First-principles data

compound	symmetry	case	lab value	theory	remark	formation enthalpy [eV atom⁻¹]
Cd3V2O7	Cmc21	-	-	PBE+U	-	-1.90
MgSrTe2	P4/mmm	-	-	r2SCAN+rVV10	-	-1.37
Sn2Au3Ag3	Pm	-	-	DFT (PBEsol)	-	-0.09
TiHf2O6	Immm	-	-	DFT (PBEsol)	doubtful: it includes the strain energy of another functional's geometry	-3.26
B1 titanium(IV) carbide	-	-	formation enthalpy -43.9 kcal/mol (cubic face-centered)	RPBE	-	-0.90
Sc3InSeTe5	-	ultrathin sheet	-	DFT (PBEsol)	-	-0.89
Ni4Mo	I4/m	-	-	SevenNet-0 (machine-learned potential)	-	-0.14
Bi6PbTe10	R-3m	-	formation enthalpy -333 kJ/mol (298 K)	DFT-LDA	-	-0.25